First-principles data

Within r²SCAN, Pt2Ni2Rh [C2/m] (remark: doubtful) is found to have a mixing enthalpy with respect to I4/m RhNi4 and I4/m RhPt4 of -61.55 meV per atom.